Computed values

1. cubic GaAs (space group F4̄3m), Zn interstitial at the Ga-core 90° Shockley partial dislocation, Burgers vector 1/6⟨112⟩, line along ⟨110⟩, glide plane (111), core structure: glide set, with the double-period reconstruction, one defect per 16.0 Å of line: DFT-r2SCAN (remark: not checked against measurements) transition level above the bulk valence band (+2/0, in the bulk) 0.55 eV
2. Si (space group Fd-3m), Rh on Si's site at the 90° Shockley partial, Burgers vector 1/6⟨112⟩, line along ⟨110⟩, glide plane (111), core structure: glide set, with the double-period reconstruction, one defect per 15.4 Å of line: DFT-r2SCAN (remark: not checked against measurements) transition level above the bulk valence band (0/-1, at the core) 0.14 eV, transition level above the bulk valence band (+1/0, in the bulk) 0.43 eV, transition level above the bulk valence band (0/-1, in the bulk) 0.72 eV